Crystal	Space group	System	Functional	Remark	Result
amorphous Ga<sub>2</sub>O<sub>3</sub>	-	O atom (bonded to 3 Ga; 3.76 Å from the defect) (the lower in coupling of 2 such) at interstitial H (charge -1; as a hydroxyl; nearest metals Ga at 2.3 Å, Ga at 2.3 Å, Ga at 2.4 Å, Ga at 2.5 Å and Ga at 2.9 Å)	r2SCAN	such values missed their lab check; a learned potential made the glass; metals trap two of the electrons; includes a lasting rearrangement of the glass	quadrupole coupling C_Q of ¹⁷O 4.12 MHz; field-gradient asymmetry η 0.24
aqueous cleavage of the Si-H bond of SiH2(CH3)-H (a cluster model of hydrogen-rich SiC or SiCO) by HF	-	3 extra explicit H2O, [etchant] = 1 M, direct route, no adduct	LC-ωPBE-D3(BJ)/SMD//B3LYP-D4	this method missed its lab check; the change with temperature is unreliable	log10 of the Eyring rate per bond in s⁻¹ (80 °C, 1 mol/L of etchant) -2.9
β-Si<sub>3</sub>N<sub>4</sub>(0001) with 6.0 NH<sub>2</sub>/nm² and 6.0 NH/nm²	-	band of the bend of CH bonded to two C and Ru (mixed with the wag of CH2 bonded to two C; the 2nd highest in wavenumber of 7 such; one mode per cell) at the reacting site after the step Ru(chd)(CO)3 → Ru(chd)(CO)2* + CO (chd = 1,3-cyclohexadiene), 1.5 nm² per periodic cell	PBEsol	such values missed their lab check in r2SCAN+rVV10; the product may have lower forms	harmonic wavenumber 1300 cm-1
clean (-111) face of ZrO<sub>2</sub> in the monoclinic phase	-	C atom (in CH3S; bonded to 3 H and S) of reacted MeSH (split into CH3S (on Zr) and H (on O)), adsorbate coverage of 0.75 per nm²	r2SCAN ΔSCF on r2SCAN+rVV10 geometries	not checked against measurements; other products may be lower	core-level C 1s binding-energy shift (relative to C bonded to 3 H and S in gaseous MeSH) -1.54 eV; initial-state part of the C 1s shift (relative to C bonded to 3 H and S in gaseous MeSH) 0.20 eV; final-state (screening) part of the C 1s shift (relative to C bonded to 3 H and S in gaseous MeSH) -1.74 eV
Si dangling bond (three O back bonds) near the SiO<sub>2</sub>/Si(001) interface (model 2)	-	2.6 Å into the amorphous SiO2 from interface 1, total charge 0, reaction: Si• + H2O → Si-OH + H	HSE06	one path at one site in one model; the bonds that change differ from those named; not checked against measurements	energy of the transition state relative to the neutral dangling bond alone and H2O in the gas 0.54 eV
amorphous In-Zn-O with In:Zn = 5:1	-	O atom (neighbours In at 2.10 Å (which has 5 O), In at 2.13 Å (6 O), In at 2.25 Å (6 O), In at 2.42 Å (5 O); 3.06 Å from the defect) at an O vacancy with one H 3.6 Å away (charge 0; as H on metal; the missing O was bonded to 4 In; the metals nearest to the vacant site are In at 2.0 Å, In at 2.2 Å, In at 2.4 Å, In at 2.5 Å and In at 3.5 Å)	r2SCAN	a learned potential made the glass; it may ionize in a larger cell; this form is never the stable one in HSE06	net s spin on the atom (in its PAW sphere) 0.005 electrons; net p spin on the atom (in its PAW sphere) 0.034 electrons
PtAl2	Fm-3m	free-standing 0.42 nm thick (110) film, 2 atomic layers, 300 K, current along [001]	r2SCAN	not checked against measurements	ballistic conductance per width 6.22 G₀/nm; ballistic conductance per cross-sectional area 1.16 ×10¹⁵ S/m²; ratio to the bulk's ballistic conductance per area 1.25; ratio to the bulk's conductivity (at the same constant relaxation time) 0.818
4H-SiC (P63mc) with Se on 6.25% of the Si sites (3.0×10²¹ cm⁻³)	-	periodic array of neutral dopants, site beside 4 C (quasi-cubic), at the undoped r2SCAN lattice, site symmetry m, no spin-orbit coupling	LAK on r2SCAN geometries	not checked against measurements; another form is close in energy, and other methods may prefer it; one dopant per cell can't show mixed charge states	number of free carriers per dopant in the host's bands 0.00
amorphous phase of In-Ga-Zn-O with 4:1:1 cation stoichiometry	-	O atom (bonded to 2 In and 1 Ga; 2.76 Å from the defect) at an O vacancy holding two H (charge +2; as one H on metal and a hydroxyl; the missing O was bonded to 4 In; nearest metals In at 2.1 Å, In at 2.3 Å, In at 2.5 Å, In at 2.6 Å and Ga at 3.3 Å)	LAK on r2SCAN geometries	such values missed their lab check; a learned potential made the glass	quadrupole coupling C_Q of ¹⁷O 5.14 MHz
reaction Rh(acac)(cod)* → Rh(cyclo[CH2CH2CHCHCH2CHCHCH])(acac)* + H* on Rh(211) precovered with 5.6 CH3 per nm²	-	1.78 nm² cell, acac: acetylacetonate, cod: 1,5-cyclooctadiene	r2SCAN+rVV10//rev-vdW-DF2	the same calculation in rev-vdW-DF2 missed its lab check on clean surfaces' barriers; the slab's lower magnetic state isn't used	activation barrier from the adsorbed reactant 1.07 eV; energy of the transition state relative to the gas-phase reactant -0.55 eV
indium gallium zinc oxide	P2/m	Sn–Zn defect pair (SnGa–ZnGa), Ga and Zn ordered in rows, charge +1, spin 1/2, about C1 symmetry, nucleus: Zn with 4 O at 1.93 to 1.97 Å, 2.54 Å from the atom with the most spin	PBEsol on HSE06 geometries	the isotropic part lacks core polarization	isotropic ⁶⁷Zn hyperfine coupling a -11.1 MHz; axial ⁶⁷Zn hyperfine coupling b (A∥ = a + 2b) 3.79 MHz
fluorinated ZnO(10-10) in the wurtzite structure, 11.9×10¹⁴ F/cm²	-	ligand transfer F* + SiF3Cl → Cl* + SiF4, which hands Cl to a top Zn atom (originally bonded to 4 F and 1 O), 1.34 nm² slab cell	r2SCAN+rVV10	this method missed its lab check on barriers; a higher saddle may lie on the way; other bonds change too; the saddle covers only a later part of the step; the saddle covers only part of the step; the saddle may be that of another motion; the surface is metastable, as it has a lower form	reverse barrier (from an intermediate) 0.99 eV